1. orthorhombic Cu3SbSe4 (space group Pmn2_1, #31), neutral vacancy on the Cu sublattice (site 2 of 2), 32-atom host supercell: BEEF-vdW density of states within about 0.4 eV of the Fermi level 0.376 states/eV per atom
2. tetragonal Ru-Co-Al compound Ru2Co3Al5 (space group P4/mmm, #123), (101) surface, 11.3 Å thick: LDA computed band gap 0.00 eV